Task: estimate the r2SCAN meta-GGA result for Dy$_6$Ni$_2$Sn [Immm].
Answer: states at the Fermi level 0.83 per eV per atom

Task: estimate the r2SCAN meta-GGA result for Sc$_2$Rh$_5$Si$_3$ [Cmc2$_1$].
Answer: states at the Fermi level 0.36 per eV per atom

Task: estimate the r²SCAN+rVV10 result for Sr$_2$Au$_2$Bi [P4/mbm].
Answer: states at the Fermi level 0.42 per eV per atom

Q: What does r²SCAN+rVV10 give for BaRhBiSb [Cmcm]?
A: The states at the Fermi level is 0.36 per eV per atom.